Calculated properties

HSE gives ZrSn₂O₆ [#65] a calculated Eg of 3.40 eV.
HSE06+D3 gives CsMgGaTe₃ [#63] a calculated Eg of 1.22 eV.
HSE gives Zn₂SnSiP₄ [#82] a calculated Eg of 1.93 eV.
r²SCAN predicts that Ta2MnAl3 [R-3m] has a calculated Eg of 0.00 eV.
r²SCAN predicts that Ti4C3Bi2 [P-3m1] has an E_form of -0.74 eV atom⁻¹.
r²SCAN gives BiWSbO6 [Pca21] a calculated Eg^dir of 2.31 eV.
r2SCAN+D4 predicts that PtGeSe₄ [#10] has a density of 7.20 g/cm3 and a formation energy ΔEcp relative to the most competing phases of 8 meV per atom.
r²SCAN gives the (010) surface of HfCu6Zn2Ga4 [Immm] (remark: on the HfZn2Ga2 side of (010), N next to Hf, H to Ga and Hf) a DFT-r2SCAN reaction barrier for NH₃ dissociation from the adsorbed molecular precursor of 1.13 eV, an ETS for NH₃ dissociation in r2SCAN of -0.09 eV and a r2SCAN final-state (FS) energy of NH₃ split into neighbouring adsorbates of -0.83 eV.
r²SCAN gives Zr₆Au₃C₄ [#194] an E_form of -0.84 eV atom⁻¹.
r2SCAN+rVV10 predicts that Mg₃Sc₆Hf₂Te₁₆ [#164] has a net magnetization of 0.00 Bohr magnetons per atom.
HSE gives AuScS₂ [#166] an E_form of -1.38 eV atom⁻¹.
r2SCAN+U predicts that LiMnP₃O₉ [#188] has a site magnetic moment (max.) of 4.34 Bohr magnetons, a volume magnetization μ0M of 0.00 T and an energy of the lowest non-ferromagnetic order relative to the ferromagnetic state of -2 meV per magnetic atom.
r²SCAN gives the (105) surface of Ni₂Pd₂Pt₅ [#139] an E_surf of 1.88 J/m².
r2SCAN+rVV10 gives MgNi₈Zn₁₁Ge₄ [#8] an E_form of -0.18 eV atom⁻¹.
r²SCAN predicts that the (112) surface of MgGaAl [#62] has an E_surf of 0.78 J/m².
r²SCAN gives Tb3Ir2Ge3 [Cmcm] a density of 11.09 g/cm3, a formation energy ΔEcp relative to the most competing phases of 3 meV per atom and a DOS at the Fermi level of 0.39 per eV per atom.
r²SCAN predicts that the (112̄0) surface of Ag₄ScSn₃Te₈ [#166] has an E_surf of 0.32 J/m².
r²SCAN gives Li₂MgSiTe₃Se [#33] a shear modulus of 10 GPa and a Young's modulus of elasticity of 26 GPa.
r²SCAN gives As in dilute solid solution in trigonal strontium digermanide a heat of solution of arsenic on the germanium sublattice of -0.04 eV, a Ge-site substitutional solution enthalpy of As at solute saturation of 1.19 eV and a change in supercell volume on replacing one germanium atom with arsenic of 4.2 Å³.
r²SCAN gives CdIn₂SnN₄ [#26] a density of 6.87 g/cm3, a formation energy ΔEcp relative to the most competing phases of 65 meV per atom, a cohesive energy of 3.51 eV atom⁻¹ and a DOS at the Fermi level of 0.00 per eV per atom.
r2SCAN+rVV10 predicts that CrMoAs₂₂Te₁₂Se₂₄ [#1] has an E_form of -0.13 eV atom⁻¹.
r2SCAN+rVV10 gives MgBe3Po2Te2 [P3m1] a net magnetization of 0.00 Bohr magnetons per atom.
HSE gives Ba3Hf2O7 [I4/mmm] a calculated Eg of 5.21 eV.
r2SCAN+rVV10 gives Rh₃SbTe₂ [#194] a bulk modulus B0 of 148 GPa.
r²SCAN predicts that Sc6Hf2N7 [P-1] has a volume per atom of 12.2 Å³ per atom.
r²SCAN predicts that KLiNb2O4 [P63/mmc] has a net magnetization of 0.00 Bohr magnetons per atom.
r²SCAN gives Ta₅B₂C₄ [#71] a net magnetization of 0.00 Bohr magnetons per atom.
HSEsol predicts that Ag₁₂PbMg₅Ge₆Se₂₄ [#5] has a calculated Eg^SOC of 1.14 eV, a density of 5.36 g/cm3 and a formation energy ΔEcp relative to the most competing phases of 21 meV per atom.
r²SCAN predicts that Ni₉Si₁₆ [#225] has a net magnetization of 0.00 Bohr magnetons per atom.
GGA-PBEsol gives Pt₄Bi₃Sb₅ [#146] a shear modulus of 48 GPa and a Young's modulus of elasticity of 126 GPa.
r2SCAN+rVV10 gives Na₄CuSc₂In₃ZrS₁₂ [#12] a density of 3.76 g/cm3, a formation energy ΔEcp relative to the most competing phases of 27 meV per atom and a cohesive energy of 4.37 eV atom⁻¹.
r²SCAN predicts that ThTiN₂ [#62] has a net magnetization of 0.00 Bohr magnetons per atom.